Calculated properties

With DFT-PBEsol, we obtain for the VPd2Ag(110) surface (P4/mmm, no. 123) (5.9 Å film) a workfunction of 4.71 eV.
Calculations on Ta replacing Hf (Ta_{Hf}) in HfNb3O6 (R-3, no. 148) (1 in 4) with DFT (LDA) (remark: doubtful) yield a M_tot per cell of 0.044 Bohr magnetons and a maximum local spin moment of 0.004 Bohr magnetons.
With DFT-HSE06, we obtain for a neutral Ta vacancy (V_{Ta}) (13-fold site) in Ta3Cr (P4/mmm, no. 123) (32-atom cell) a N(E) within ~0.4 eV of E_F of 0.825 states/eV per atom.
With DFT-r2SCAN, we obtain for the (110) surface of MgYPt2 (Fm-3m) (9.4 Å film) a N(E) within ~0.2 eV of E_F of 0.431 states/eV per atom.